{"compound": "[WF5(OH)]/[WF5(OH)]⁻ couple in aqueous solution", "method": "ωB97M-V/SMD//B3LYP-D4 with no outer waters and a literature proton hydration energy", "remark": "this method missed its lab check; the method's mean absolute error on like measurements is 0.49 V", "standard-state reduction potential referenced to SHE [V]": 0.68}